When HoFe6Ga6 (space group Immm) is calculated with r²SCAN, the gallium 4p occupation number per atom is 2.3 and the EF-referenced center of mass of the occupied Ga 4p partial DOS is -3.52 eV.

We ran r2SCAN+rVV10 on NiSr₄ (space group Cmce, #64) and found that its nickel 3d occupation number per atom is 9.2 and its EF-referenced center of mass of the occupied Ni 3d partial DOS is -1.45 eV.